## a free-standing (111) film of 3 cation layers cut from cubic (Fm-3m) ZrO2, bare, held to its symmetry
HSE06 on r2SCAN+rVV10 geometries results
remark: not checked against measurements; keeps its phase only while its symmetry is held; the k-mesh can miss a band edge
E$_{vac}$ − E$_{VBM}$ averaged over both surfaces: 7.86 eV
χ (mean of both faces): 2.60 eV
theoretical band gap (counting any surface states): 5.26 eV

## slab model of the monoclinic HfO$_2$ (110) surface (P21/c, free-standing, 8 cation layers), with 3 H2O taken up on each face per 38 Å² cell
r2SCAN+rVV10 results
remark: not checked against measurements; sensitive to the arrangement of H; the k-mesh can miss a band edge
E$_{vac}$ − E$_{VBM}$ averaged over both surfaces: 6.16 eV
χ (mean of both faces): 1.40 eV
theoretical band gap (counting any surface states): 4.75 eV

## a free-standing (100) film of 8 cation layers cut from tetragonal (P42/nmc) Hf0.5Zr0.5O2, indexed on a 3.6 × 3.6 × 5.2 Å cell, Hf and Zr in alternate planes, with 5 H2O taken up on each face per 37 Å² cell
one-shot HSE06 on r2SCAN+rVV10 orbitals and geometries results
remark: not checked against measurements; some molecules are loosely bound and turn easily; sensitive to the arrangement of H; the k-mesh can miss a band edge
ionisation potential referenced to the higher of the two faces' vacuum levels: 6.87 eV
ionisation potential referenced to the lower of the two faces' vacuum levels: 6.20 eV
EA (higher-vacuum-level surface): 1.22 eV
lower-vacuum-level-side electron affinity: 0.56 eV
theoretical band gap (counting any surface states): 5.64 eV

## a free-standing (11-20) film of 7 cation layers cut from wurtzite (P63mc) AlN, bare
one-shot HSE06 on r2SCAN+rVV10 orbitals and geometries results
remark: this method missed its lab check; the k-mesh can miss a band edge
ionisation energy I from bulk E$_v$ (mean of top and bottom faces): 6.83 eV

## free-standing slab model of the anatase (I41/amd) TiO$_2$ (110) surface containing 13 cation layers, bare
one-shot HSE06 on r2SCAN+rVV10 orbitals and geometries results
remark: this method missed its lab check; the k-mesh can miss a band edge
ionisation energy I from bulk E$_v$ (mean of top and bottom faces): 8.02 eV